DFT-PBEsol predicts that Be incorporated on the Ag sublattice in chalcopyrite AgAlTe2 (1 in 10) (remark: doubtful) has a substitution energy E$_{sub}$ of 1.07 eV.
DFT-r2SCAN gives BiIn$_2$S$_4$ (Imma) a DOS within ~0.4 eV of E$_F$ of 0.255 states/eV per atom.
PET-OMat-S (machine-learned potential) predicts that AlLa$_5$Zn$_4$ (P4/mmm) has an arithmetic mean of the Voigt and Reuss shear moduli of 20.99 GPa, a Hill Young's modulus E$_H$ of 54.47 GPa, an elastic stiffness coefficient c$_{11}$ of 57.97 GPa, an elastic stiffness coefficient c$_{12}$ of 38.12 GPa, an elastic stiffness coefficient c$_{13}$ of 38.13 GPa and an elastic stiffness coefficient c$_{33}$ of 58.45 GPa.
HSE06+D3(BJ) predicts that I$_{S}$ (site 2 of 2) in 3R-molybdenum disulfide (1-in-32 replacement) has a calculated largest energy gap near the Fermi level of 0.873 eV, a calculated occupied-unoccupied gap of 0.139 eV, a net spin magnetization integrated over the cell of 1 Bohr magnetons and a maximum local spin moment of 0.319 Bohr magnetons.
DFT-r2SCAN gives the (100) surface plane of lithium cyanamide (I4/mmm) (5.5-Å-thick slab) a mean distance to the closest neighbouring atom of 1.533 Å, a slab thickness between the outermost nuclei of 3.545 Å and a smallest interatomic separation of 1.230 Å.
DFT-PBEsol gives the (10-10) surface of RbMo3Se3 (P63/m) (8.0 Å film) an electron work function of 2.81 eV.
PET-OMAD-S (machine-learned potential) predicts that BiBrCdCl$_5$Rb (P1) has a cell volume per atom of 33.6 Å³ per atom.
DFT-HSE06 gives the (110) surface plane of AgAl$_3$Ni$_2$ (P4/mmm) (4.1-Å-thick slab) (remark: doubtful) an electron work function of 4.53 eV.
DFT-r2SCAN gives a neutral La-on-Y antisite in LaYInGa (P4mm) (32-atom cell, from the pure elements) a ΔE$_f$ of 0.21 eV.
BEEF-vdW predicts that a sheet of CrF$_6$Ge$_2$ (P$\bar{1}$) (N = 2 layers) has an energy of cleavage of 0.11 J/m2.
PET-OMat-S (machine-learned potential) gives MgSSeZn (Pm) a frequency of the highest optical mode at Γ in the computed cell of 340.3 cm^-1 and an excess enthalpy over a mechanical mixture of Pmn21 Zn$_2$SSe and Pmn21 Mg$_2$SSe of 12.42 meV per atom.
DFT-PBEsol predicts that Zr$_{Hf}$ (site 2 of 2) in Hf$_3$Ru$_4$Ta (P4/mmm) (1-in-12 replacement) has a substitution energy E$_{sub}$ of 0.25 eV.